Computed values

r2SCAN+rVV10 predicts that ErK2SbTe4 in P2/m has a distance between the nearest erbium and tellurium atoms of 3.06 Å, a distance between the nearest antimony and tellurium atoms of 3.08 Å and a distance between the nearest potassium and tellurium atoms of 3.48 Å.